GGA-PBEsol run on AgIn2AsS2 (I-4m2), at 2 GPa finished: lowest ω_opt(Γ) (< 0 if imaginary) = 32.09 cm⁻¹
BEEF-vdW run on rhombohedral PbSn4Te5 (R-3m) finished: lowest ω_opt(Γ) (< 0 if imaginary) = -45.70 cm⁻¹
GGA-PBEsol run on Mg5ZnO6 (P-6m2) finished: lowest ω_opt(Γ) (< 0 if imaginary) = 117.5 cm⁻¹, orientation-averaged phonon thermal conductivity at 300 K = 28.30 W/(m K), phonon thermal conductivity perpendicular to the c-axis at 300 K = 27.27 W/(m K), lattice contribution to the c-axis thermal conductivity at 300 K = 30.35 W/(m K), isotropic average of the lattice thermal conductivity tensor at 300 K in the absence of isotopic disorder = 29.46 W/(m K)
HSE06 hybrid DFT run on cubic perovskite strontium ferrate(IV), +3% biaxial strain in the (110) plane, other dimensions held finished: lowest ω_opt(Γ) (< 0 if imaginary) = 120.5 cm⁻¹
HSE06 hybrid DFT run on rhombohedral Pt3Cu2 (R-3m) finished: lowest ω_opt(Γ) (< 0 if imaginary) = 42.87 cm⁻¹
MACE-MPA-0 (machine-learned potential) run on tetragonal WCuAl4 (P4/mmm) finished: lowest ω_opt(Γ) (< 0 if imaginary) = 118.3 cm⁻¹
GGA-PBEsol run on orthorhombic nickel germanide (Pmmn) finished: lowest ω_opt(Γ) (< 0 if imaginary) = 98.98 cm⁻¹, electron-phonon coupling constant λ = 0.226, electron mean free path (EMFP) at 300 K = 11.76 nm
PET-MAD-S 1.6 (machine-learned potential) run on PdCoO2 delafossite, +2.4% biaxial strain in the (0001) plane, other dimensions held finished: lowest ω_opt(Γ) (< 0 if imaginary) = 152.7 cm⁻¹
rVV10 run on trigonal Bi4Sb2Se3 (P-3m1) finished: lowest ω_opt(Γ) (< 0 if imaginary) = -39.99 cm⁻¹
PET-OMAD-S (machine-learned potential) run on rhombohedral KAg2Cu3P2 (R-3m) finished: lowest ω_opt(Γ) (< 0 if imaginary) = 39.53 cm⁻¹
GGA-PBEsol run on monoclinic CaY2F8 (C2/m) finished: lowest ω_opt(Γ) (< 0 if imaginary) = 64.32 cm⁻¹, average high-frequency dielectric constant = 2.249, polarization-averaged long-wavelength refractive index = 1.500
r2SCAN meta-GGA run on cubic SrGeBr6 (Fm-3m) finished: lowest ω_opt(Γ) (< 0 if imaginary) = -39.79 cm⁻¹, optical anisotropy Δn (n_e − n_o) = 0.000